Compound  Space group  Theory  Calculated band-gap energy [eV]
ZnTlGaO4  R3m  PBEsol  0.3